First-principles data

When the ML WS2/RuAl (110) interface is calculated with r2SCAN+rVV10 with HSE06 band edges (remark: this method failed a lab check: a barrier's change between two contacts, against spectra), the φBn is 0.848 eV and the φBp is 1.22 eV.
When Mo2C (010) (Pbcn) on top of AlGaN2 (010) (Pmc2_1) [wurtzite (10-10)] is calculated with r2SCAN+rVV10 with HSE06 band edges (remark: this method failed a lab check: a barrier's change between two metals on one substrate), the φBn is 1.59 eV and the φBp is 2.79 eV.
When YB4 (100) (P4/mbm) on top of CaO2H2 (0001) (P-3m1) is calculated with r2SCAN+rVV10 with HSE06 band edges (remark: this method failed a lab check: a barrier's change between two metals on one substrate), the φBn is 2.02 eV and the φBp is 4.13 eV.
When Fm-3m LaSb(100) on Pnma SrZnO2(101) is calculated with r2SCAN+rVV10 with HSE06 band edges (remark: this method failed a lab check: a barrier's change between two metals on one substrate), the φBn is 0.668 eV and the φBp is 3.19 eV.
We ran r2SCAN+rVV10 with HSE06 band edges on V3B2 (100) (P4/mbm) on top of AlSb (110) (F-43m) (remark: this method failed a lab check: a barrier's change between two metals on one substrate) and found that its φBn is 1.27 eV and its φBp is 0.280 eV.
When W5Si3 (110) (I4/mcm) on top of Sc2Te3 (001) (Fddd) is calculated with r2SCAN+rVV10 with HSE06 band edges (remark: this method failed a lab check: a barrier's change between two metals on one substrate), the φBn is 0.120 eV and the φBp is 0.209 eV.
We ran r2SCAN+rVV10 with HSE06 band edges on SrPd2 (111) (Fd-3m) on top of MoS2 (0001) (P6_3/mmc) (remark: this method failed a lab check: a barrier's change between two metals on one substrate) and found that its φBn is 0.367 eV and its φBp is 1.08 eV.
We ran r2SCAN+rVV10 with HSE06 band edges on the ML WSe2/Ti (11-20) interface (remark: the sheet didn't stay whole; this method failed a lab check: a barrier's change between two contacts, against spectra) and found that its φBn is 0.669 eV and its φBp is 1.08 eV.